Calculated properties

Q: What does r2SCAN+D3(BJ)-ATM give for AgGaGeSe4 (space group I-4)?
A: The average electron effective mass is 0.18 m_e.

Task: estimate the rMS-RPBEl result for FrRbKNaOBr2 (space group Imm2).
Answer: average electron effective mass 0.39 m_e